| Crystal | Symmetry | Case | Theory | Remark | Result |
|---|---|---|---|---|---|
| B–N bond cleavage in B(NH2)2–NHB(NH2)2 (cluster model of BN) by aqueous OH⁻ | - | 3 added explicit waters, c(etchant) = 1 mol/L, along the associative path | B3LYP-D4/C-PCM | this method missed its lab check | Gibbs energy rise at 25 °C (between the two points that set ωB97M-V's barrier) 101.2 kJ/mol |
| *Ir(CH2CHCH2)3 + *O → *Ir(CH2CHCH2)2 + *CH2CH(CH2)O on Ir(100) | - | - | optB88-vdW//rev-vdW-DF2 | the same calculation in rev-vdW-DF2 missed its lab check; only an estimate, as no saddle converged | activation barrier from the separately adsorbed reactants 0.29 eV |
| AlN | - | S-Ge pair (S_N–Ge_Al), charge -1, spin 1/2, about Cs symmetry, nucleus: Ge with 2 N at 2.00 Å, 1 S at 2.52 Å and 2 Al at 2.58 Å, part of the defect and with the most spin | PBEsol on HSE06 geometries | - | quadrupole coupling eQVzz/h of ⁷³Ge 57.8 MHz; net spin on the atom (in its Voronoi cell) 0.366 electrons |
| free-standing Hf0.5Zr0.5O2 slab (parent phase: polar orthorhombic Pca21, orientation: (011), cation layers: 8) | - | polarization along c, alternating Hf and Zr planes, 3 O replaced by NH per 37 Å² cell on each surface | r²SCAN+rVV10 | not checked against measurements; it may have no barrier to the lower form; sensitive to the arrangement of H; only metastable; the k-mesh can miss a band edge | electron affinity (from the bulk band edge, polarization's negative face) 1.05 eV |
| hydroxylated m-HfO2 ((-111)) with surface densities of 2.3 terminal OH, 2.3 bridging OH and 2.3 H2O per nm² | - | reaction O-H* + InMe3 → O-InMe2* + CH4 (first ligand exchange), in-plane supercell area 1.31 nm² | transition-state theory on HSE06-D3(BJ)//r²SCAN+rVV10 | r2SCAN+rVV10 missed its lab check on barriers; other bonds change too | log10 of the rate constant of crossing the barrier in s⁻¹ (from the adsorbed state, 100 °C) 5.6; log10 of the rate constant of crossing the barrier in s⁻¹ (from the adsorbed state, 200 °C) 7.3; log10 of the rate constant of crossing the barrier in s⁻¹ (from the adsorbed state, 300 °C) 8.3; log10 of the rate constant of crossing the barrier in s⁻¹ (from the adsorbed state, 400 °C) 9.1 |
| O vacancy near the SiO2/Si0.75Ge0.25(001) interface, with Si0.75Ge0.25 strained to Si | - | 0.9 Å into the Si0.75Ge0.25 from interface 1, total charge 0, reaction: Si-Si + H2O → Si-OH + H-Si | r²SCAN | one path at one site in one model; the bonds that change differ from those named; not checked against measurements | energy of the transition state relative to the neutral site alone and H2O in the gas 0.25 eV; energy of the final state relative to the neutral site alone and H2O in the gas -1.26 eV |
| reaction Ru(acac)2(CO)2(g) + 6 AlH3(N(CH3)3)(g) → RuAl6(s) + 6 N(CH3)3(g) + 2 CH3CHCH2(g) + 6 CO(g) + 10 H2(g) | - | acac: acetylacetonate | ωB97M-V with measured sublimation enthalpies and rev-vdW-DF2's formation energy of the solid | this method missed its lab check | reaction enthalpy at 298 K 3.58 eV |
| reaction SiH3N(CH3)2* → SiH2N(CH3)2* + H* on Si-terminated tetragonal MoSi2(112) precovered with 2.4 (CH3)3CN per nm² | - | slab cell with a surface area of 1.65 nm² | rev-vdW-DF2 | this method missed its lab check on clean surfaces' barriers; it binds differently on the clean surface; the clean surface's cell may differ in width | energy of the transition state less that on the clean surface, both relative to the gas 1.71 eV |
| amorphous oxide of Ga and Zn in the atomic ratio 1:5 | - | O atom (bonded to 1 Ga and 3 Zn; 3.53 Å from the defect) at interstitial H (charge -1; as a hydroxyl; nearest metals Zn at 2.3 Å, Zn at 2.3 Å, Zn at 2.4 Å, Zn at 2.6 Å and Zn at 2.9 Å) | HSE06 on r²SCAN geometries | such values missed their lab check; a learned potential made the glass; it may ionize in a larger cell; metals trap two of the electrons, and in HSE06 such forms are almost never as stable as charge +1; includes a lasting rearrangement of the glass | quadrupole coupling C_Q of ¹⁷O -1.39 MHz |
| hydroxyl-covered (0001) face of alpha-Al2O3 bearing 15.3 bridged OH groups per square nanometre | - | Cl atom (in Cl5Ga2; bonded to Ga; accepting an H bond from O; Cl-Ga 2.18 Å; one of 2 alike) of the adsorbed product of the step O-H* + Ga2Cl6 → O-Ga2Cl5* + HCl, at a coverage of 0.73/nm² | r²SCAN on r²SCAN+rVV10 geometries | the product may have lower forms | Bader charge of Cl (ground state) -0.60 e; Bader charge of Cl (with the core hole, counting its charge) 0.10 e; adsorbate's gain of Bader electrons with the core hole (which overstates the charge transfer) 0.16; range of the initial-state Cl 2p3/2 shifts over the like atoms (highest less lowest) 0.09 eV |
| WN | Pm-3m | In migration by the interstitial mechanism | PBEsol on r²SCAN geometries | not checked against measurements | migration barrier (in all three dimensions) 5.69 eV; solution energy at the highest saddle (against bulk In) 9.82 eV |
| H-passivated Ge(111) surface with one H per top-layer Ge | - | ordered monolayer of the alkene C8H8 (Ge-H* + R-CH=CH2 → Ge-CH2CH2R*, R = phenyl), Γ = 3.61 molecules nm⁻², 2/cell | rev-vdW-DF2 | - | mean number of bonds to the surface 1 per molecule; mean bond length from the molecule's C to the surface's Ge 2.00 Å |
| BP | F-43m | [110] tensile deformation with full transverse and shear relaxation | r²SCAN | past the first instability in r2SCAN | stiffness of the softest long-wavelength acoustic wave (at 22.5% tensile strain) 14.4 GPa |
| Sn_4 on clean GaAs(110) | - | lowest-energy isomer identified, without surface reaction | HSE06+D3(BJ)//r²SCAN+rVV10 | the same calculation in r2SCAN+rVV10 missed its lab check; the flat form isn't level | binding energy per atom against isolated adatoms (positive if bound) 0.45 eV; binding energy per atom against free atoms (positive if bound) 3.18 eV; energy to split into adsorbed clusters of 2 and 2 atoms 0.67 eV |
| overall reaction WBr5(g) + (5/3) NH3(g) = W(s) + (5/6) N2(g) + 5 HBr(g) | - | - | ωB97M(2) with measured sublimation enthalpies | the same calculation in ωB97M-V missed its lab check | reaction enthalpy at 298 K 1.52 eV |
| monoclinic ZrO2 | - | Si-Hf pair (Si_Zr–Hf_Zr), charge 0, C1 symmetry, local vibrational mode: the 2nd highest of 3 | r²SCAN | the structure may be metastable in r2SCAN; may lie within the host's longitudinal optical band | share of the mode's kinetic energy (on an O 1.66 Å from the defect's Si) 0.42; share of the mode's kinetic energy (on an O 1.67 Å from the defect's Si) 0.29; share of the mode's kinetic energy (on the defect's Si) 0.17; share of the mode's kinetic energy (on an O 1.64 Å from the defect's Si) 0.06 |
| an O vacancy with added 2 F near the interface of amorphous Al2O3 on amorphous InGaZn4O7 | - | 6.4 Å into the amorphous InGaZn4O7 from interface 1 | HSE06 | one site in one model; a lower structure may be missing; not checked against measurements | binding energy (positive if bound) relative to 2 separate atoms of interstitial F 7.0 Å into the amorphous InGaZn4O7 (Fermi level at the VBM of amorphous InGaZn4O7) 1.44 eV; binding energy (positive if bound) relative to 2 separate atoms of interstitial F 7.0 Å into the amorphous InGaZn4O7 (Fermi level at mid-gap of amorphous InGaZn4O7) 1.44 eV |
| Mo | Im-3m | cleavage along a (100) plane doped with Au at Mo sites, Au areal density 2.52 nm⁻², i.e. 1 per 4 in-plane primitive cells, uncharged cell, interlayer spacing 1.58 Å at the cut | r²SCAN+rVV10 on r²SCAN geometries | not checked against measurements; r2SCAN probably overstates the clean faces' magnetism | change in the rigid work of separation per Au atom (from the pure crystal's) -2.88 eV; peak traction (in rigid separation, estimated at r2SCAN's peak opening) 38.5 GPa; relative change in the peak traction (from the pure crystal's, estimated at r2SCAN's peak opening) -13.7 % |
| wurtzite GaN co-doped with Be (16.7% of cation sites) and Hf (16.7% of cation sites) | - | fully relaxed, single Ga32Be8Hf8N48 SQS | LDA | not checked against measurements | lattice constant a 3.173 Å; lattice constant c 5.032 Å |
| planar-constrained hexagonal h-ZnO with 25% of the cations replaced by Cd | - | Zn36Cd12O48 SQS supercell, one configuration, coherent with wurtzite (0001) at +2% biaxial strain | r²SCAN+rVV10 | not checked against measurements | lattice constant a 3.386 Å; lattice constant c 4.785 Å |
| the gas-phase abstraction SiCl4 + GeH3 → SiCl3 + GeH3Cl | - | - | PBE0-D3(BJ)//ωB97X-D3(BJ) | - | reaction enthalpy at 298 K 41.3 kJ/mol |
| LaF3(0001) facet | - | ligand transfer F* + Zn(C2H5)2 → C2H5* + ZnF(C2H5), which hands C2H5 to a top La atom (originally bonded to 9 F), 1.33 nm² slab cell | HSE06-D3(BJ)//r²SCAN+rVV10 | not checked against measurements | adsorption energy before reaction (negative if bound) -0.84 eV; reaction energy (from the separated reactants to the separated products) 1.71 eV; reaction energy (from the separated reactants to the adsorbed products, before desorption) 0.68 eV; desorption energy of the gaseous product 1.03 eV |
| 2H-MoS2 (P63/mmc) substitutionally doped with zirconium to 3.7×10²⁰ cm⁻³ (2% of the molybdenum sites) | - | ordered uncharged dopants in a bulk layered crystal, r2SCAN+rVV10-optimized lattice of the undoped material, spin-orbit effects ignored | LAK on r²SCAN+rVV10 geometries | not checked against measurements; its carriers just fill a band of the ordered array, and might be free in a random alloy | shift on doping of the lowest level into which the valence band edge splits -0.423 eV; spectral weight of the lowest level into which the valence band edge splits 12 %; shift on doping of the second-lowest level into which the valence band edge splits 0.089 eV; spectral weight of the second-lowest level into which the valence band edge splits 86 % |
| Ru | Fm-3m | [221] tensile deformation with full transverse and shear relaxation | r²SCAN | - | transverse strain (perpendicular to the load and to [1-10], at 1% tensile strain) -0.4 %; transverse strain (perpendicular to the load and to [1-10], at 2.5% tensile strain) -0.9 % |
| reaction Hf(CpH)(NH2)CpCl* → Hf(CpH)(NH2)(Cp)* + Cl* on Hf/N-terminated HfN(100) | - | - | harmonic transition-state theory on rev-vdW-DF2 | this method missed its lab check on barriers | log10 of the forward rate constant in s⁻¹ (200 °C) 9.8; log10 of the forward rate constant in s⁻¹ (300 °C) 10.4; log10 of the forward rate constant in s⁻¹ (400 °C) 10.8; log10 of the backward rate constant in s⁻¹ (300 °C, per site at unit coverages) 9.7 |
| Al(CH3CH(CH2)CH3)2I adsorbed on Al/Cu-terminated η2-CuAl(001) (axes b < c < a) | - | - | detailed balance with unit sticking on r²SCAN+rVV10//rev-vdW-DF2 | the same calculation in rev-vdW-DF2 missed its lab check on binding energies | log10 of the desorption rate constant in s⁻¹ (200 °C) -3.4; log10 of the desorption rate constant in s⁻¹ (300 °C) 0.5; log10 of the desorption rate constant in s⁻¹ (400 °C) 3.1 |
| zircon (ZrSiO4) | - | La-La pair (La_Zr–La_Zr), charge -1, spin 1/2, about Cs symmetry, nucleus: O with 1 Si at 1.61 Å, 1 Zr at 2.09 Å and 1 La at 2.49 Å, 4.53 Å from the atom with the most spin | HSE06 | - | principal ¹⁷O hyperfine value (smallest in size) 4.21 MHz; principal ¹⁷O hyperfine value (middle in size) 4.53 MHz; principal ¹⁷O hyperfine value (largest in size) -22.8 MHz; core-polarization part of the isotropic ¹⁷O hyperfine coupling 7.66 MHz |
| a bilayer of α-In2Se3-type Ga2Te3 (fourfold side down) in AbBcA BaAcB stacking | - | sites lettered from the bottom, anions in capitals | LDA | not checked against measurements; rough, as the gap is nearly or fully closed; a layer's own planes slip at some shifts, so it may keep its form only by symmetry; a negative gap means that bands overlap | calculated band gap -0.13 eV |
| amorphous Ga-Zn oxide (Ga:Zn = 1:1) | - | O atom (bonded to 1 Ga and 3 Zn at 1.85 to 2.07 Å), defect-free, quenched sample 8 | r²SCAN with semicore states | such values missed their lab check; a learned potential made the glass | quadrupole coupling C_Q of ¹⁷O 2.55 MHz |
| single Sb adatom at a type-A step edge (square microfacet) of Re(0001) | - | - | transition-state theory on r²SCAN+rVV10 | this method missed its lab check on barriers | rate per path of descending the step by a hop (25 °C) 1.5e+06 s⁻¹; rate per path of descending the step by a hop (100 °C) 2.6e+07 s⁻¹; rate per path of descending the step by a hop (250 °C) 6.5e+08 s⁻¹; rate per path of descending the step by a hop (400 °C) 3.9e+09 s⁻¹ |
| polar Pca2₁ phase of Hf0.5Zr0.5O2 with 6.25 cat.% Ca and compensating vacancies on 3.12% of O sites | - | (111) thin film, -2% epitaxial strain, one Hf15Zr15Ca2O62 SQS supercell, lowest unconstrained path found for ferroelectric switching of 32 f.u. | r²SCAN+rVV10 | not checked against measurements | switching barrier 26.8 meV per formula unit |
| Si0.5Ge0.5(100) slab with one Si-bound OH and one Ge-bound H per dimer, alternating between the two sides of the row | - | surface Ge atom (bonded to 3 Si, and to Sn of the adsorbate; 1.5 Å below the adsorbate-free surface's top heavy atom) beside reacted Sn(NMe2)4 (turned into C8H26N4Sn (with H2 from the slab, on Ge)), at a coverage of 0.82/nm² | HSE06 ΔSCF on r²SCAN+rVV10 geometries | its lab check passed, but had no case like this; one random arrangement of the alloy; a 3p hole stands in for the 3d one; other products may be lower | core-level Ge 3d5/2 binding energy (from the vacuum level of the adsorbate-free surface, calibrated to one measured line) 33.63 eV; core-level Ge 3d5/2 binding-energy shift (relative to the substrate's own line) 0.21 eV |